[HISS] tetragonal Mo4Rh5Zn [P4/mmm], (101) slab, 8.1 Å thin film (remark: doubtful: it includes the strain energy of another functional's geometry): surface energy = 3.02 J/m²
[HISS] trigonal RuNi3Cu2 [P3m1], (11-20) slab, 7.6 Å thin film (remark: doubtful: it includes the strain energy of another functional's geometry): surface energy = 1.53 J/m²